DFT results

vacant N site near the junction of Si3N4 with the (001) surface of Si, 2.1 Å into the amorphous Si3N4 from interface 1, total charge +2, reaction: H in the N vacancy → the vacancy + H on a nearby anion; HSE06 + transition-state theory with a kT/h prefactor (remark: one path at one site in one model; more than one step, with one saddle converged; the products have a lower arrangement; not checked against measurements); log10 of the zero-point-corrected reverse rate per second (at 125 °C): 3.9; log10 of the zero-point-corrected reverse rate per second (at 400 °C): 7.8
one added water molecule (whole or as two hydroxyls) in amorphous In-Zn oxide (In:Zn = 1:1), at a site beside a void where it rests at charge 0 as two hydroxyls, with O bonded to Zn at 1.99 Å, Zn at 2.10 Å, In at 2.30 Å, and O bonded to In at 2.15 Å, In at 2.23 Å, Fermi level at the conduction band minimum, against water vapour; HSE06 (relaxed in HSE06) (remark: a learned potential made the glass; not checked against measurements, and a related check on crystals missed; without dispersion; one site in one model); formation energy (charge 0): -1.04 eV
In-Ga-Zn oxide (amorphous, 4:1:1 metal atomic ratio), In atom (bonded to 6 O; 2.23 Å from the defect) at an O vacancy (charge +2; the missing O was bonded to 3 In and 1 Ga; nearest metals In at 2.2 Å, In at 2.3 Å, In at 2.4 Å, Ga at 2.4 Å and In at 3.1 Å); r²SCAN (remark: such values missed their lab check, which had only other elements; a learned potential made the glass); quadrupole coupling C_Q of ¹¹⁵In: -224 MHz; field-gradient asymmetry η: 0.68
interstitial H near the a-ZrO2/a-Al2O3 interface, d = 0.6 Å from interface 1 into a-Al2O3, bonding: 1 O (q = +1), 1 Al + 1 Zr (q = -1); HSE06 (remark: one site in one model; a metastable level; the H stays a proton, with its electrons on the stack's own atoms; this method missed its lab check); transition level above valence band of amorphous Al2O3 (0/-1): 2.98 eV; transition level below conduction band of amorphous Al2O3 (0/-1): 2.46 eV
Al(CH3)ClF(ads) → Al(CH3)Cl(ads) + F(ads) on Al-terminated γ-TiAl(110); harmonic transition-state theory on r2SCAN+rVV10//rev-vdW-DF2 (remark: the same calculation in rev-vdW-DF2 missed its lab check on barriers; the slab's lower magnetic state isn't used); log10 of the forward rate constant in s⁻¹ (200 °C): 6.0; log10 of the forward rate constant in s⁻¹ (300 °C): 7.2; log10 of the forward rate constant in s⁻¹ (400 °C): 8.1; log10 of the backward rate constant in s⁻¹ (300 °C, per site at unit coverages): 10.9; log10 of the reaction probability per collision from the gas (300 °C): 0.0
reaction Rh(MeCp)* → Rh(cyclo[C(CH2)CHCHCHCH])* + H* on Rh(211); r2SCAN+rVV10//rev-vdW-DF2 (remark: this method puts whole depositions too far uphill; the slab's lower magnetic state isn't used); reaction energy (each species adsorbed separately): -0.46 eV
amorphous SiO2 surface bearing 4.1 OH groups per nm², reaction O-H* + Hf(NMe2)4 → O-Hf(NMe2)3* + HNMe2 (Hf(NMe2)4 = tetrakis(dimethylamido)hafnium) at a full inhibitor layer of benzotriazole (bound by benzotriazole + OH* → C6H4N3* + H2O; 2.1 per nm²), less one molecule per cell,, surface cell area 1.45 nm²; r2SCAN+rVV10 (remark: one patch of a glass that a learned potential made; the reference layer relaxed to a lower form; the slab has a lower form); reacting H-N distance at the transition state: 2.25 Å; reacting Hf-O distance at the transition state: 2.34 Å; reacting O-H distance at the transition state (shortest of 3): 0.98 Å; reacting O-H distance at the transition state (longest of 3): 1.68 Å; reacting Hf-N distance at the transition state: 2.14 Å
wurtzite AlN with Ca on 8.33% of the cation sites and Hf on 8.33% of the cation sites, (0001) film at -2% biaxial strain, one quasi-random Al40Ca4Hf4N48 cell, single domain; LDA (remark: not checked against measurements); piezoelectric constant e33: 1.41 C/m²; piezoelectric constant e31: -0.77 C/m²; piezoelectric constant e15: -0.54 C/m²; piezoelectric constant e31,f of a clamped film: -1.32 C/m²
dimerized Si0.5Ge0.5(100)-(2×1) with all dimer atoms singly capped by chlorine, etch step (*Si)GeCl3 → *SiCl + GeCl2(g) (GeCl2 leaving; once the site has reacted with 2 HCl), Ge site with initial bond lengths Ge–Cl 2.15, 2.16, 2.16 Å and Ge–Si 2.45 Å, 2.16 and 2.45 Å bonds cleaved, 1.22 nm² cell; transition-state theory on r2SCAN+rVV10 (remark: this method missed its lab check on barriers; includes the strain of a crowded layer; one random arrangement of the alloy); log10 of the rate constant of crossing the barrier in s⁻¹ (25 °C): -1.5; log10 of the rate constant of crossing the barrier in s⁻¹ (250 °C): 4.7; log10 of the rate constant of crossing the barrier in s⁻¹ (600 °C): 8.0
HCOOH adsorbed on bare monoclinic HfO2(-111), coverage 0.76 per nm², intact; rev-vdW-DF2//r2SCAN+rVV10 (remark: at best metastable, as a reacted form is lower in r2SCAN+rVV10); adsorption energy (negative if bound): -1.38 eV
gas-phase reaction between ZnCl2 and CH3 yielding ZnCl and CH3Cl by abstraction; ωB97X-D3(BJ); activation entropy at 298 K and 1 bar (from separated reactants, doublet path): -99.7 J/(mol K); zero-point contribution to the activation enthalpy (from separated reactants, doublet path): 12.2 kJ/mol
cleavage of hydrogen from surface-bound SiHBr, with SiBr and H both staying adsorbed, on C54-TiSi2(111) terminated by silicon; RPBE//rev-vdW-DF2; activation barrier from the adsorbed reactant: 0.69 eV
alpha-alumina in R-3c, no. 167, oxygen-site hydrogen, in the q = +1 charge state; PBEsol; distance from H to Al (the 2 nearest Al): 1.91 Å; stretching force constant between H and Al (the 2 nearest Al): 0.2 eV/Å²; distance from H to Al (the 3rd to 4th nearest Al): 2.16 Å; stretching force constant between H and Al (the 3rd to 4th nearest Al): -1.1 eV/Å²
h-TiAl2, orientation average, monocrystalline, completely diffuse surface scattering, lattice constant a < b; PBEsol + a Boltzmann size-effect model (remark: not checked against measurements; its bulk resistivity comes from a calculation that missed its lab check); thin-film resistivity at 295 K (5 nm thick): 37.5 μΩ cm; thin-film resistivity at 295 K (10 nm thick): 28.4 μΩ cm; thin-film resistivity at 295 K (20 nm thick): 23.5 μΩ cm; thin-film resistivity at 295 K (50 nm thick): 20.5 μΩ cm
a single Ru adatom on Co(0001) under 3% of biaxial tension; RPBE; distance to the nearest Co atom (at its lowest site): 2.37 Å; height above the clean surface's outermost atom (at its lowest site): 1.79 Å; Bader charge (at its lowest site): -0.14 e; magnitude of its Hirshfeld spin moment (at its lowest site): 2.06 μB; energy in the hcp hollow less that in the fcc hollow: -0.089 eV
the reaction AlH2I* → AlH2* + I* on Al-terminated Al3Ti(110); optB88-vdW//rev-vdW-DF2 (remark: this method puts whole depositions too far uphill); reaction energy (each species adsorbed separately): 0.17 eV
amorphous In-Zn oxide (In:Zn = 1:3), Zn atom (neighbours O at 1.89, 1.90, 2.11 and 2.26 Å; nearest metal Zn at 2.85 Å; 3.63 Å from the defect) at interstitial H (charge +1; as a hydroxyl; nearest metals Zn at 2.1 Å, Zn at 2.4 Å, In at 2.6 Å, In at 2.7 Å and Zn at 2.7 Å); r2SCAN ΔSCF (remark: not checked against measurements; a learned potential made the glass; includes a lasting rearrangement of the glass; without the cell's charged background, about 0.2 eV higher per unit of positive charge); core-level Zn 2p binding-energy shift (relative to its element's mean in the defect-free film): 0.63 eV
amorphous In-Ga-Zn oxide (In:Ga:Zn = 2:1:2), Zn atom (neighbours O at 1.93, 1.95 and 1.97 Å; H at 1.71 Å; nearest metal Zn at 2.77 Å; 1.71 Å from the defect) at interstitial H (charge -1; as H on metal; nearest metals Zn at 1.7 Å, Zn at 1.7 Å, In at 2.7 Å, In at 3.2 Å and Zn at 3.4 Å); HSE06 on r2SCAN geometries (remark: such values missed their lab check; a learned potential made the glass; usually not the lowest form at this charge); quadrupole coupling C_Q of ⁶⁷Zn: 9.6 MHz; field-gradient asymmetry η: 0.31
Cl atom transfer from adsorbed Al(C2H5)Cl to the Al-terminated RuAl(100) surface, leaving Al(C2H5)*; optB88-vdW//rev-vdW-DF2 (remark: the same calculation in rev-vdW-DF2 missed its lab check); activation barrier from the adsorbed reactant: 0.55 eV
(100)-oriented β-ZrF4 surface, reaction Zr* + 4 F* + Ga(NMe2)3(g) → Zr vacancy + ZrF3(NMe2)(g) + GaF(NMe2)2(g) at a top Zr atom (originally bonded to 6 F), 1.54 nm² supercell; ωB97M-V//r2SCAN+rVV10 (remark: r2SCAN+rVV10 missed its lab check on which materials etch); overall reaction energy per atom removed: 3.94 eV
clean Si0.25Ge0.75(001)-2×1, band of the Si-H stretch of SiH bonded to two Ge and Si (one mode per cell) at the reacting site after the step SiH2Cl2(g) → SiHCl2* + H* (at the two atoms of one dimer (bare Si and bare Si)), 2.5 nm² surface cell; r2SCAN+rVV10 (remark: not checked against measurements; this method's intensities are noisy on Si and Ge, and weak ones by twofold or more; the product may have lower forms); infrared intensity (per cell, field normal to the surface): 12 km/mol
bare Cu(111), one impact of a neutral 35 eV Ar atom, incident along the normal, on a line that passes 0.71 Å from Cu at the top and 1.90 Å from Cu at the top, slab at 0 K, depths below the host's highest atom, negative above it; r2SCAN molecular dynamics (remark: one trajectory, not a mean); depth of the projectile (at 1 fs): -3.92 Å; depth of the projectile (at 6 fs): -3.27 Å; depth of the projectile (at 11 fs): -2.62 Å; depth of the projectile (at 16 fs): -1.97 Å; depth of the projectile (at 21.3 fs): -1.33 Å; depth of the projectile (at 25.2 fs): -0.98 Å
anatase cell of 16 TiO2 units in which aluminum replaces 2 of the titanium atoms and 1 oxygen atom is missing, one special quasirandom structure, stress-free, space group P1, axes of the ideal anatase cell ordered a ≤ b; r2SCAN+rVV10 (remark: not checked against measurements); lattice constant a: 3.739 Å; lattice constant b: 3.772 Å; lattice constant c: 9.539 Å; volume per formula unit: 33.63 Å³; largest deviation of a cell angle from 90°: 0.3 degrees
single F-for-O substitution in an amorphous oxide with cation composition In:Ga:Zn = 4:2:3, O site with d(O–Zn) = 1.94 Å and d(O–In) = 2.12, 2.24, 2.28 Å in the defect-free cell; HISS (remark: a learned potential made the glass; not checked against measurements; one site in one model); reaction energy of filling the O vacancy (negative if favourable) (from ½F2, charge 0 when empty and +1 when filled, Fermi level at the conduction band minimum): -4.61 eV; reaction energy of filling the O vacancy (negative if favourable) (from ½F2, charge +2 when empty and +1 when filled, Fermi level at the conduction band minimum): -5.33 eV
bcc Mo(110) / D022 Al3Ti(112) junction, bottom-up layer order, 12:3 surface-cell ratio, up to 0.8% applied strain, close-packed rows parallel; RPBE (remark: the same calculation in r2SCAN missed its lab check; an idealized interface); work of adhesion (between the lower Mo and the upper Al3Ti): 3.61 J/m²
dissociation of adsorbed TiCl2 into adsorbed TiCl and Cl on the N/Ti-terminated TiN(100) surface; RPBE//rev-vdW-DF2 (remark: the saddle has no imaginary mode on a rigid slab); activation barrier from the adsorbed reactant: 1.55 eV
Rh3ScSi7 in R-3c, no. 167, r2SCAN-optimized geometry; r2SCAN + SOC + Boltzmann transport with a constant mean free path (remark: the same calculation in r2SCAN missed its lab check; the mean Hall coefficient's sign depends on the scattering that is assumed; so anisotropic that a polycrystal's value can lie far from the mean); ordinary weak-field Hall coefficient at 295 K (negative if electron-like) (field along a): -18.4 ×10⁻¹⁰ m³/C; ordinary weak-field Hall coefficient at 295 K (negative if electron-like) (field along c): -22.0 ×10⁻¹⁰ m³/C; ordinary weak-field Hall coefficient at 295 K (negative if electron-like) (averaged over directions): -19.6 ×10⁻¹⁰ m³/C
gaseous OsF6, name: osmium hexafluoride; PBE0-D3(BJ)//ωB97X-D3(BJ) (remark: not checked against measurements); vertical ionization energy: 12.42 eV; adiabatic ionization energy: 12.24 eV; vertical electron affinity: 5.07 eV; adiabatic electron affinity: 5.32 eV; anion vertical detachment energy: 5.78 eV
gas-phase ligand exchange MoH2Cp2 + SiH2I2 → MoHCp2I + SiH3I; ωB97X-D3(BJ); activation entropy at 298 K and 1 bar (from separated reactants, singlet path): -165.3 J/(mol K); zero-point contribution to the activation enthalpy (from separated reactants, singlet path): 3.1 kJ/mol
amorphous phase of Ga2O3, one H2 molecule, at the bottleneck of one simulation cell, within a ring of 5 Ga and 5 O, centered 1.58 Å from the nearest atom of the unperturbed glass, shortest contact H···O 1.95 Å; PBE0-D3(BJ) on r2SCAN+rVV10 geometries (remark: not checked against measurements; a learned potential made the glass; bonds of the glass change; for the intact gas, which may also react with the glass); barrier to permeation (highest point of the easiest path through the glass, relative to the free gas): 1.66 eV; barrier to diffusion (highest point of the easiest path through the glass, relative to the lowest site): 1.80 eV
surface reaction cyclo[C(C(CH2)(CH3))CHCHC(CH3)CHCH](a) → cyclo[C(C(CH2)2)CHCHC(CH3)CHCH](a) + H(a) on the Ru(10-15) facet; harmonic transition-state theory on r2SCAN+rVV10//rev-vdW-DF2 (remark: the same calculation in rev-vdW-DF2 missed its lab check on barriers); log10 of the forward rate constant in s⁻¹ (200 °C): 10.6; log10 of the forward rate constant in s⁻¹ (300 °C): 10.9; log10 of the forward rate constant in s⁻¹ (400 °C): 11.2; log10 of the backward rate constant in s⁻¹ (300 °C, per site at unit coverages): 5.3; log10 of the reaction probability per collision from the gas (300 °C): 0.0
W at the Σ3 (112) coherent twin (symmetric tilt about [1-10]) in bcc Mo, with 1.37 solute atoms per square nanometre; RPBE (remark: the same calculation in r2SCAN missed its lab check; the solute's site lies off the boundary plane); segregation energy from its most stable site in bulk Mo (negative if bound) (most stable site): 0.01 eV